RPBE//rev-vdW-DF2 run on the reaction CH3CCH* + O* → CH2CCH* + OH* on Ir(100) finished: activation barrier with respect to the separately adsorbed reactants = 1.23 eV
LAK on r2SCAN geometries run on amorphous oxide of Ga and Zn in the atomic ratio 1:1, O atom (bonded to 2 Ga and 2 Zn at 1.88 to 2.12 Å), pristine, quenched model 6 (remark: such values missed their lab check; a learned potential made the glass) finished: NQCC C_Q for ¹⁷O = 2.86 MHz
LAK on r2SCAN geometries run on amorphous In-Ga-Zn-O (In:Ga:Zn = 1:4:1), O atom (bonded to 3 Ga; 3.44 Å from the defect) at an O vacancy (charge 0; the missing O was bonded to 3 Ga; nearest metals Ga at 1.5 Å, Ga at 1.6 Å, Ga at 2.6 Å, Ga at 3.5 Å and Zn at 3.5 Å) (remark: such values missed their lab check; a learned potential made the glass) finished: NQCC C_Q for ¹⁷O = 4.92 MHz
LDA on r2SCAN+rVV10 geometries run on ferroelectric Pca2_1 Hf0.5Zr0.5O2(001) film sandwiched between Ta-terminated TaN(111) electrodes under short-circuit conditions, 8 cation planes thick, ordered alloy, rock-salt TaN strained to fit the film, abrupt single-domain model, polarization counted from cubic fluorite, with 1/2 O removed and 1/2 F added for each outermost cation at its top interface, at the top electrode (remark: the same calculation in r2SCAN+rVV10 missed its lab check; an electrode reconstructed; includes any change in the interface's bonding) finished: change in electron Schottky barrier height on polarization reversal (P away from minus toward the electrode) = -0.32 eV
r2SCAN+rVV10 run on a free-standing (111) film of 6 cation layers cut from polar orthorhombic (Pca21) ZrO2, polar axis c, 1×2 cell, with 2 × (OH⁻ added on the positive face and H⁺ added on the negative face), doped with 2 La for Zr and 1 O vacancy per 92 Å² cell, dopants in the outermost cation layer at the polarization's positive face (remark: this method missed its lab check) finished: segregation energy E_seg relative to the centre of the film (negative if favourable) = -2.031 eV per La
DFT (r2SCAN) run on amorphous In-Ga-Zn-O (In:Ga:Zn = 3:2:1), Zn atom (bonded to 4 O; 3.11 Å from the defect) at interstitial H (charge +1; as a hydroxyl; nearest metals In at 2.6 Å, In at 2.7 Å, In at 2.7 Å, Ga at 2.8 Å and In at 3.0 Å) (remark: not checked against measurements; a learned potential made the glass; without the cell's charged background, about 0.2 eV higher per unit of positive charge; with the core hole its sign may differ) finished: initial-state Zn 1s core-level shift (CLS) from the mean Zn binding energy in the defect-free film = -0.61 eV, initial-state zinc 1s core-electron binding energy minus that of the same atom without the defect = 0.12 eV
DFT (PBEsol) run on adsorbate-free Ru(0001), band of the skeletal bend at O bonded to Al, C and Ru (mixed with the skeletal bend at Al bonded to C, O and three Ru; rock of CH3 bonded to C; the lower in wavenumber of 2 such; one mode per cell) at the reacting site after the step AlMe2(OiPr) → AlMe(OiPr)* + Me*, A_cell = 1.0 nm² (remark: not checked against measurements; the product may have lower forms) finished: per-cell infrared absorption intensity for light polarized normal to the surface = 1.5 km/mol
LAK ΔSCF on r2SCAN geometries run on amorphous oxide of In and Zn in the atomic ratio 1:2, Zn atom (neighbours O at 1.83, 1.88 and 1.99 Å; nearest metal Zn at 2.88 Å; 2.19 Å from the defect) at an O vacancy (charge +2; the missing O was bonded to 2 In and 1 Zn; nearest metals In at 2.1 Å, Zn at 2.2 Å, In at 2.3 Å, Zn at 2.6 Å and Zn at 3.2 Å) (remark: not checked against measurements; a learned potential made the glass; without the cell's charged background, about 0.2 eV higher per unit of positive charge) finished: core-electron binding energy shift ΔCEBE of Zn 2p from the Zn mean in the defect-free film = 1.07 eV
rev-vdW-DF2 run on bare β-Ga2O3(010), ordered monolayer of the sulfonic acid C18H38O3S (R-SO3H → RSO3* + H*, R = octadecyl, H* on a surface anion), 2.91 molecules per nm², 2 per cell (remark: this kind of calculation missed its lab check; such changes were mostly too negative) finished: ΔWF upon coating (vacuum-level offset, band bending not included) = -0.46 eV
hybrid DFT (HSE06) run on ordered Hf0.5Zr0.5O2 (Pc, No. 7), (W_Hf–V_O) defect complex, polar orthorhombic phase, Hf and Zr in alternate (001) planes, charge +3, spin 1/2, on the O site with 2 Hf and 2 Zr at a mean 2.19 Å, about C1 symmetry, nucleus: W with 6 O at 1.81 to 2.13 Å, part of the defect and with the most spin (remark: transition-metal guests' couplings missed their lab check; much of the isotropic part may be the PAW potential's error; the PAW potential made test molecules' isotropic parts too large; the orbital term is left out, and may be large; the isotropic part lacks core polarization; in a test radical the isotropic part was over 25% off the all-electron value) finished: ¹⁸³W A-tensor principal component with the smallest absolute value = -116 MHz, ¹⁸³W hyperfine tensor principal value of intermediate magnitude = -121 MHz, largest-magnitude ¹⁸³W HFC principal component = -224 MHz
r2SCAN ΔSCF on r2SCAN+rVV10 geometries run on hydroxyl-covered hexagonal La2O3(0001) bearing 10.0 OH groups per square nanometer, O atom (bonded to H and C, and to La of the surface; accepting 2 H bonds from O, donating an H bond to O) of intact adsorbed iPrOH, areal coverage of 0.83 per square nanometer (remark: not checked against measurements; one of several forms of this termination; the surface is metastable, as it has a lower form; a little less sure, as it converged slowly) finished: core-level O 1s binding-energy shift relative to O bonded to H and C in gaseous iPrOH = -2.67 eV, final-state (screening) part of the O 1s shift (relative to O bonded to H and C in gaseous iPrOH) = -1.96 eV
r2SCAN ΔSCF on r2SCAN+rVV10 geometries run on AlN(0001) with 0.75 F per top-layer Al atom, surface Al atom (bonded to F and 3 N; 1.7 Å below the adsorbate-free surface's top heavy atom; one of 3 alike) beside intact adsorbed SiMe3(NMe2), areal coverage of 1.00 per square nanometer (remark: its lab check passed, but had no case like this; the slab has an unscreened polarization field; a bond of the surface opens) finished: Al 2p3/2 XPS shift due to final-state effects, measured from the substrate's own peak = 0.38 eV
r2SCAN+rVV10 run on α-cristobalite SiO2(101) with 4.9 single silanols per nm², reaction O-Sc(C5H5)2* + H2O → O-Sc(C5H5)(OH)* + CpH (co-reactant's ligand exchange; following O-H* + ScCp3 → O-Sc(C5H5)2* + CpH; the grafted Sc is bonded to one O and one OH of the surface), 1.63 nm² cell (remark: includes a rearrangement of the surface) finished: change in zero-point energy upon adsorption, before any reaction = 0.09 eV
DFT (r2SCAN) run on amorphous In-Ga-Zn oxide (In:Ga:Zn = 3:1:1), O atom (bonded to 1 In, 1 Ga and 1 Zn; to 2 In, 1 Ga and 1 Zn without the defect; 3.05 Å from the defect) at an O vacancy (charge 0; the missing O was bonded to 2 In and 1 Ga; nearest metals In at 1.4 Å, Ga at 1.8 Å, In at 2.9 Å, In at 3.3 Å and Zn at 3.5 Å) (remark: such values missed their lab check; a learned potential made the glass; includes a lasting rearrangement of the glass) finished: NQCC C_Q for ¹⁷O = 5.72 MHz, EFG tensor asymmetry = 0.13
RPBE on rescaled r2SCAN geometries run on tetragonal MoSi2 (I4/mmm, No. 139), freestanding 2.94-nm-thick (110)-oriented thin film, 13 atomic layers thick, top surface covered by an ordered fluorine overlayer at 5.6 atoms nm⁻², T = 300 K, current ∥ [1-1-1] (remark: not checked against measurements) finished: ballistic conductance per unit width at E − EF = -0.2 eV = 9.52 G₀/nm, ballistic conductance per unit width at E − EF = -0.1 eV = 7.50 G₀/nm, ballistic conductance per unit width at E − EF = +0.1 eV = 7.97 G₀/nm, ballistic conductance per unit width at E − EF = +0.2 eV = 7.69 G₀/nm
TASK run on Si dangling bond with three C back-bonds where N replaces the Si, near an Al2O3/4H-SiC(0001) interface, 0.9 Å inside 4H-SiC from interface 1, Al2O3/4H-SiC on the (0001) Si face (remark: one site in one model; the same calculation in HSE06 missed its lab check) finished: trap energy ET − EV for the +1/0 transition, with EV of 4H-SiC = 0.48 eV, trap energy ET − EV for the 0/-1 transition, with EV of 4H-SiC = 2.65 eV, trap energy ET − EV for the -1/-2 transition, with EV of 4H-SiC = 2.94 eV
r2SCAN with half a core hole run on amorphous In-Ga oxide (In:Ga = 1:1), O atom (neighbours Ga at 1.83 Å (which has 4 O), Ga at 2.01 Å (6 O), In at 2.11 Å (5 O)), defect-free, quenched sample 5, 1 eV broadening, energy scale calibrated to ZnO's measured peak (remark: such values missed their lab check; a learned potential made the glass) finished: oxygen K-edge photoabsorption onset (defined by σ reaching 0.25 Mb) = 531.79 eV, center of mass of the O K-edge XAS spectrum between 528 and 548 eV = 538.98 eV, O K-edge XANES peak energy (peak 1 of 4) = 535.4 eV, O K-edge absorption peak energy (2nd of 4 peaks) = 537.4 eV, energy of the 3rd of 4 absorption maxima at the oxygen K edge = 539.9 eV, energy of the 4th of 4 peaks in the oxygen K-edge X-ray absorption spectrum = 542.1 eV
r2SCAN ΔSCF on r2SCAN+rVV10 geometries run on a-HfO2 (6.7 F/nm²), N atom (bonded to 2 C and Hf) of intact adsorbed HfCp(NMe2)3, areal coverage of 0.84 per square nanometer (remark: not checked against measurements; one small patch, and a learned potential made the glass; the surface is metastable, as it has a lower form) finished: core-level N 1s binding-energy shift relative to N bonded to 2 C and Hf in gaseous HfCp(NMe2)3, a mean over 3 such atoms = 0.81 eV, ΔBE_initial(N 1s) vs. N bonded to 2 C and Hf in gas-phase HfCp(NMe2)3, 3-atom mean = 1.84 eV, final-state (screening) part of the N 1s shift relative to N bonded to 2 C and Hf in gaseous HfCp(NMe2)3, a mean over 3 such atoms = -1.03 eV
HSE06 ΔSCF on r2SCAN+rVV10 geometries run on bare zinc-blende ZnS(110), Cl atom (bonded to Mo; one of 2 alike) of intact adsorbed MoO2Cl2, coverage 0.82 per nm² (remark: its lab check passed, but had no case like this; less sure, as electrons probably drifted into a level that the hole pulls down) finished: Cl 2p3/2 core ionization energy (relative to the vacuum level of the surface with no adsorbate, calibrated using one experimental peak) = 204.44 eV
r2SCAN+rVV10 run on individual Ni atom on the (111) surface of Pd (remark: this method missed its lab check on barriers; the slab's magnetism may be an artefact) finished: surface migration energy by the hopping mechanism, easiest direction = 0.173 eV
RPBE//rev-vdW-DF2 run on reaction RhCp(CO)2* + H* → Rh(CO)2* + CpH* on Rh(100) (remark: an adsorbate's ring lies on the surface, and has nearly left its metal; the saddle is only one stage's, and another may be higher; DFT didn't follow the whole path) finished: activation barrier with respect to the separately adsorbed reactants = 0.87 eV
r2SCAN with semicore states run on amorphous oxide of In and Zn in the atomic ratio 1:5, Zn atom (bonded to 4 O at 1.91 to 2.05 Å) (the lower in coupling of 2 such), pristine, quenched model 4 (remark: such values missed their lab check; a learned potential made the glass) finished: ⁶⁷Zn quadrupolar coupling constant C_Q = 20.4 MHz
harmonic transition-state theory on rev-vdW-DF2 run on Al(CH3)_ads → Al_ads + CH3_ads on Al/Ru-terminated RuAl(110) (remark: this method missed its lab check on barriers) finished: log10 of the forward rate coefficient in s⁻¹ at 200 °C = 2.7, log10 of the forward rate coefficient in s⁻¹ at 300 °C = 4.2, log10 of the forward rate coefficient in s⁻¹ at 400 °C = 5.3, log10 of the reverse rate coefficient in s⁻¹ per surface site at 300 °C, for unit coverages of the reacting species = 8.1
r2SCAN on HSE06 geometries run on diamond-cubic Ge (Fd-3m, No. 227), Mn_Ge, at the measured lattice, charge -1, spin 2, about Cs symmetry, nucleus: Ge with 4 Ge at 2.43 to 2.45 Å, 4.04 Å from the atom with the most spin (remark: the isotropic part lacks core polarization) finished: ⁷³Ge isotropic HF parameter a = -4.23 MHz, ⁷³Ge dipolar hyperfine constant T (A∥ = a_iso + 2T) = -0.20 MHz
DD-r2SCAN run on corundum (Al2O3), Au_Al, overall spin moment 2 μB when the defect charge is 0, 1 μB when it is -1 (remark: such values missed their lab check) finished: Franck–Condon energy EFC in final charge state 0, from the ground-state geometry of initial charge state -1 = 1.46 eV, dimensionless Huang–Rhys coupling constant S for the defect relaxing in charge state 0 from its charge -1 geometry = 34, effective phonon frequency ħΩ for charge state 0 in the 0/-1 configuration coordinate diagram = 35 meV, Franck–Condon energy EFC in final charge state -1, from the ground-state geometry of initial charge state 0 = 1.54 eV, dimensionless Huang–Rhys coupling constant S for the defect relaxing in charge state -1 from its charge 0 geometry = 38, effective phonon frequency ħΩ for charge state -1 in the 0/-1 configuration coordinate diagram = 33 meV
optB88-vdW//rev-vdW-DF2 run on SiH3OCH3* dissociation to SiH2OCH3* + H* over Si-terminated HfSi(210) (lattice constants b < c < a) (remark: not checked against measurements) finished: reaction energy with each species adsorbed separately = -0.02 eV
DFT (r2SCAN) run on Ta (Im-3m), Be on Ta's site finished: net Bader charge of beryllium = 0.06 e, local magnetic moment on Be = 0 Bohr magnetons, Ω_rel = -6.6 Å3, shortest Be-Ta interatomic distance = 2.81 Å
r2SCAN+rVV10 run on amorphous InGaZnO4 surface carrying 6.9 × 10¹⁴ OH/cm², band of the bend of OH bonded to Al and In (mixed with the bend of OH bonded to Ga and In; the higher in wavenumber of 2 such; one mode per cell) at the reacting site after the step O-H* + O-AlCl2* → (O)2AlCl* + HCl (earlier: AlCl3 monomer binds at O-H and loses Cl as HCl), A_cell = 1.2 nm² (remark: not checked against measurements; one small patch, and a learned potential made the glass; other bonds also changed, which the equation doesn't show; the product may have lower forms) finished: per-cell infrared absorption intensity for light polarized normal to the surface = 19 km/mol
RPBE//rev-vdW-DF2 run on (CH3)2NNH2(ads) on (CH3)3CN-precovered Mo(110) with a (CH3)3CN areal density of 2.9 × 10^14 cm⁻², lateral cell area: 1.75 nm² (remark: the same calculation in rev-vdW-DF2 missed its lab check on clean surfaces) finished: adsorption energy (negative values indicate binding) = 1.04 eV
r2SCAN+rVV10 run on amorphous Al3O3N, reaction Al-N + NH3 → Al-NH2 + H-N of one molecule with one Al-N bond, at one 2.04 Å bond picked as typical, with the attacked Al bonded to 4 O and 1 N, and the leaving N to 4 Al at angles of 108°, 117° and 124° to the bond, before the molecule comes (remark: a learned potential made the glass) finished: Bader effective charge of the Al being attacked = 2.50 e, q_Bader(leaving N) = -2.35 e
DFT (r2SCAN) run on La_Ti in a-Ti47N33O20, site average (remark: not checked against measurements; a learned potential made the glass; only 1 site gave a value; sites were chosen for an easy hop of the host's atom) finished: binding energy of the solute–V_Ti pair at neighbouring sites (positive = bound) = 0.84 eV, activation barrier for a jump into an adjacent vacant Ti site = 0.71 eV, vacancy-assisted diffusion activation energy measured from the Ti self-diffusion value (difference of migration barriers, less the binding to the vacancy) = -1.28 eV
r2SCAN+rVV10 run on α-PdCl2(110), reaction Pd* + 2 Cl* + Hhfac(g) → Pd vacancy + PdCl(hfac)(g) + HCl(g) at a top Pd atom (originally bonded to 4 Cl), 1.55 nm² cell (remark: this method missed its lab check on which materials etch) finished: overall reaction energy per atom removed = 4.80 eV